At the the free ion's multiplets level, YbCo6Ge6 [P6/mmm] shows an effective magnetic moment of the free f ion at 300 K of 4.5 μ_B.
At the the free ion's multiplets level, Yb2CCl2 [P-3m1] shows an effective magnetic moment of the free f ion at 300 K of 4.5 μ_B.